First-principles data

ZrTi3Re8 (P3m1, No. 156) | PBEsol | energy of formation -0.2 eV per atom